Computed values

r²SCAN with HSE06 band edges predicts that W on La's site in rhombohedral LaAlO3 (R-3c) (in the growth that favours it most, with chemical potentials relative to the elements of 0 eV for W and -4.83 eV for La) (remark: the defect may not keep this charge in a larger cell; not checked against measurements) has a formation energy with Fermi level at valence band top (charge -3) of 20.09 eV.

DFT (r2SCAN) gives interstitial indium near the interface between amorphous Al2O3 and the underlying amorphous InGa3Zn2O8 (4.9 Å from interface 2 in a-Al2O3, bonded to 5 O for q = +3 and to 2 O for q = +1) (remark: one site in one model; shallow levels aren't counted; includes a wider rearrangement of the stack; the defect moves or rebonds away from this site) a stable charge across the gap of amorphous InGa3Zn2O8 of 3 e.

DFT (r2SCAN) gives an ordered alloy with Bi on 1 of 16 Ge sites in Ge (No. 227) (cell formula Ge15Bi, SG F-43m, charge 0, tensile axis [111], other σij = 0) a strain energy (at 1% tensile strain) of 0.6 meV/atom, a strain energy (at 2.5% tensile strain) of 3.9 meV/atom, a strain energy (at 5% tensile strain) of 16.6 meV/atom, a strain energy (at 7.5% tensile strain) of 37.4 meV/atom, a strain energy (at 10% tensile strain) of 65.7 meV/atom and a strain energy (at 11.2% tensile strain) of 82.1 meV/atom.

DFT (r2SCAN) predicts that an O atom (bonded to 3 In and 1 Ga; 2.77 Å from the defect) at an O vacancy holding two H (charge 0; as two H on metals; the missing O was bonded to 3 In and 1 Zn; nearest metals In at 2.2 Å, Zn at 2.2 Å, In at 2.3 Å, In at 2.5 Å and Ga at 3.2 Å) in amorphous oxide with a metal composition of In:Ga:Zn = 4:1:1 (remark: such values missed their lab check; a learned potential made the glass) has a quadrupole coupling C_Q of ¹⁷O of 3.07 MHz and a field-gradient asymmetry η of 0.12.

DFT (PBEsol) predicts that the band of the bend of OH bonded to two Al and Ru (the 2nd highest in wavenumber of 3 such; one mode per cell) at the reacting site after the step O-H* + RuCp2 → O-Ru(C5H5)* + CpH on hydroxylated (0001) surface of α-Al2O3 at a bridging OH coverage of 15.3 nm⁻² (1.4 nm² supercell) (remark: not checked against measurements; the product may have lower forms) has an infrared intensity (per cell, field normal to the surface) of 18 km/mol.

optB88-vdW//rev-vdW-DF2 gives RuH_ad → Ru_ad + H_ad on RuAl (110) (Al/Ru termination) (remark: this method puts whole depositions too far uphill) a reaction energy (each species adsorbed separately) of -0.34 eV.

HISS gives the chlorine-on-oxygen substitutional defect in In2O3 (amorphous) (remark: a learned potential made the glass; not checked against measurements; the sites that gave a value needn't be typical; some of the neutral vacancies are shallow in r2SCAN, and may ionise in a larger cell) a standard deviation over sites of the Fermi level, counted upwards from the conduction band minimum, at which the ion takes two electrons and parts into a neutral O vacancy and a distant ion (charge +1) of 0.13 eV.

ωB97X-D3(BJ) predicts that gaseous Hf(SiH3)(NMe2)3 (name: tris(dimethylamido)(silyl)hafnium) has a Hirshfeld charge on the Hf atom of 0.59 e, a Hirshfeld charge on the silyl ligand of -0.26 e and a Hirshfeld charge on each dimethylamido ligand of -0.11 e.